Simulation summary

| Crystal | Space group | Case | Method | Electronic density of states near the Fermi level (within about 0.4 eV) [states/eV per atom] |
|---|---|---|---|---|
| Hf5Ti3N8 | C2/m | +1.8% shear strain between [010] and [001] | AM05 | 0.354 |